Computed values

With PET-OMat-S (machine-learned potential), we obtain for InNiSn in F4̄3m, #216 a formation energy of -0.2 eV/atom.
With v2-sregTM, we obtain for Fe3GaAl2 in P4/mmm (-2.4% biaxial strain in the (001) plane) a density of states within about 0.2 eV of the Fermi level of 1.021 states/eV per atom, a spin polarisation near the Fermi level of -75.59 % and a largest spin moment on one atom of 0.816 μB.
With r2SCAN meta-GGA, we obtain for ScAuF₄ in P4/mmm, #123 a mean electron effective mass of 0.63 m_e.
Calculations on CdAl₄P₄Te in R3m, #160 ([112̄0] axis strained uniaxially by -2%) with DFT (PBEsol) yield a volume of 22 Å³/atom.
Calculations on TaNbCo2Si2 in P-4m2 with HSE06 hybrid DFT yield a volume of 14 Å³/atom.
Calculations on Ag₂B₂TeS₂Se in C2, #5 with PET-OMat-S (machine-learned potential) yield an elastic Debye temperature of 278.6 K.
Calculations on SnGe in P3̄m1, #164 ((0001)-plane biaxial strain: -0.8%) with SevenNet-0 (machine-learned potential) yield an energy relative to the unstrained cell of 0.558 meV/atom and a mean in-plane stress, positive in tension of -0.351 GPa.
With HSE06 hybrid DFT, we obtain for mercury selenogallate (HgGa₂Se₄) in P4̄2m, #111 (remark: without LO-TO splitting) a highest zone-center phonon frequency of 268 cm-1.